[r2SCAN meta-GGA] MoSi2 on Si(001), with segregated Te: γ_int = 1.71 J/m^2
[r2SCAN meta-GGA] TaNi2Ga on β-Ga2O3(100): γ_int = 0.97 J/m^2
[r2SCAN meta-GGA] CoSi2 on GaN(0001): γ_int = 1.30 J/m^2
[r2SCAN meta-GGA] Re on top of AlN (0001): γ_int = 3.14 J/m^2